DFT results

transition-state theory on rev-vdW-DF2//r2SCAN+rVV10 (no better than guessing on published processes) predicts that the initial uptake of RuO4 after the inhibitor ethanethiol (100 Pa; a layer with a one-molecule gap in each cell wherever it stays) on bare TiN(100) compared with a-Si3N4 terminated by 4.3 NH2 and 4.3 NH groups per nm² (precursor gas at 10 Pa) (remark: this method missed its lab check on sticking probabilities; first steps on ideal surfaces, not a film's selectivity; one patch of a glass that a learned potential made; the slab has a lower form; this approach missed its lab check on selectivity; uptake on TiN(100) is rough) has a log10 of the uptake rate on TiN(100) over that on Si3N4 at 150 °C of 9.5 and a log10 of the uptake rate on TiN(100) over that on Si3N4 at 250 °C of 9.0.